Simulation summary

KInP2S7 (C2), -1.5% biaxial strain in the (001) plane | LDA | direction-averaged hole mass m_h (harmonic mean): 0.967 mₑ
orthorhombic SrBiO2I (Cmcm, no. 63) | r²SCAN | m_e*: 0.56 mₑ